First-principles data

cubic SrCaGe(110) slab (space group #216), 13.0 Å film
functional: PBEsol
remark: doubtful: the gap is so narrow that the bands may be crossed or inverted
theoretical band gap: 0.08 eV

tetragonal Sc4Zr5(110) slab (space group #139), 6.7 Å film
functional: LDA
theoretical band gap: 0.00 eV

orthorhombic BIn3Sb2As2 (space group #35)
functional: PBEsol
theoretical band gap: 0.00 eV

triclinic ordered KInAs0.75P0.25 (space group #1)
functional: r²SCAN
theoretical band gap: 0.72 eV

Mg3S2Se (space group Immm), (010) surface, 7.9 Å film
functional: PBEsol
theoretical band gap: 1.96 eV

trigonal CaMg2P2O8(10-11) slab (space group #147), 11.5 Å film
functional: HISS
theoretical band gap: 7.05 eV

orthorhombic Sr2Pd2Ga(100) slab (space group #71), 6.5 Å film
functional: PBEsol
theoretical band gap: 0.00 eV

Sn4BiTe5 (space group I4/m)
functional: r2SCAN+SOC
theoretical band gap: 0.00 eV

monoclinic Sc4TiO4Se4(100) slab (space group #12), 13.1 Å film
functional: HSE12s
remark: doubtful
theoretical band gap: 0.21 eV

trigonal PbCdSnS3(11-20) slab (space group #156), 4.0 Å film
functional: PBEsol+D3
theoretical band gap: 1.72 eV

trigonal ordered Mg0.5Zn0.5O (space group #156)
functional: AM05+U
theoretical band gap: 2.34 eV
expt.: Mg0.5Zn0.5O (alloy): band gap 4.5 eV (film, metastable solid solution)

monoclinic AgTeI (space group #12)
functional: HISS+SOC
theoretical band gap: 1.20 eV

hexagonal Ca3CuIn3Si2(10-10) slab (space group #189), 6.2 Å film
functional: HSE06
theoretical band gap: 0.00 eV

RbGdO2 (space group R-3m)
functional: HSE06
theoretical band gap: 4.60 eV

orthorhombic nickel germanide
functional: vdW-DF-cx
theoretical band gap: 0.00 eV

monoclinic ordered ScPtGa1.5Al0.5(010) slab (space group #8), 8.4 Å film
functional: PBEsol
theoretical band gap: 0.00 eV

hexagonal ordered Sc2In0.5Ga0.5N(11-20) slab (space group #187), 8.0 Å film
functional: HISS
theoretical band gap: 0.00 eV

hexagonal IrB3(11-20) slab (space group #194), 5.8 Å film
functional: PBEsol
theoretical band gap: 0.00 eV

rhombohedral La2FeSnO6(11-20) slab (space group #148), 8.7 Å film
functional: HSEsol
remark: not the ground state; doubtful: the cell's symmetry or starting geometry may have kept it from a lower structure
theoretical band gap: 0.00 eV

tetragonal CdIn2GeAs4(100) slab (space group #121), 15.1 Å film
functional: EV93
theoretical band gap: 0.00 eV

orthorhombic UO2Br (space group #63), atomically thin sheet, 2 layers
functional: rev-vdW-DF2+U
theoretical band gap: 1.77 eV

Sr3Ni3Ga4 (space group R3m), (11-20) surface, 15.4 Å film
functional: HSE06
theoretical band gap: 0.00 eV

Sc2Co3Al, slab cut parallel to the (10-10) plane, about 9 Å thick (on the ordered crystal's own axes), with Fe for the outermost Co
functional: r²SCAN
theoretical band gap: 0.00 eV

monoclinic K4AuCuP2 (space group #12)
functional: HSE06
theoretical band gap: 1.70 eV

monoclinic MgB2F8 (space group #12), atomically thin sheet, 2 layers
functional: r²SCAN
theoretical band gap: 9.13 eV

tetragonal CaIrP(100) slab (space group #109), 8.3 Å film
functional: HSE06
theoretical band gap: 0.00 eV

PtAg3, slab cut parallel to the (11-20) plane, about 8 Å thick ({110} on the underlying cubic axes)
functional: MS1
theoretical band gap: 0.00 eV

TiTaCo2 (space group P4/mmm), (110) surface, 6.0 Å film
functional: r²SCAN
theoretical band gap: 0.00 eV

orthorhombic BaMgO2 (space group #62)
functional: PBEsol
theoretical band gap: 3.21 eV

monoclinic CoPdNi (space group #12)
functional: HSE06
theoretical band gap: 0.00 eV

Sn2GeSi (space group I-42d), (110) surface, 8.6 Å film, hydrogen-capped
functional: MS1
theoretical band gap: 1.27 eV

Ti5Ru4Al (space group P4/mmm)
functional: HSE06
theoretical band gap: 0.00 eV